First-principles data

LAK on r2SCAN geometries predicts that an O atom (bonded to 2 In and 1 Zn; 2.69 Å from the defect) at interstitial H (charge -1; as a hydroxyl; nearest metals Zn at 2.4 Å, In at 2.7 Å, Zn at 2.8 Å, In at 2.9 Å and In at 2.9 Å) in low-density amorphous InGaZnO4 (5.24 g/cm³) (remark: such values missed their lab check; a learned potential made the glass; it may ionize in a larger cell; metals trap two of the electrons, and in HSE06 such forms are almost never as stable as charge +1) has an electric quadrupole coupling constant C_Q of the O-17 nucleus of 3.29 MHz.
HSE06 on r2SCAN geometries predicts that an O atom (bonded to 3 In; 2.88 Å from the defect) at an O vacancy (charge 0; the missing O was bonded to 3 In; nearest metals In at 1.7 Å, In at 2.0 Å, In at 2.1 Å, In at 3.7 Å and In at 3.7 Å) in amorphous oxide of In and Ga in the atomic ratio 3:1 (remark: such values missed their lab check; a learned potential made the glass; the structure isn't a minimum in HSE06; it may ionize in a larger cell) has an electric quadrupole coupling constant C_Q of the O-17 nucleus of 6.54 MHz.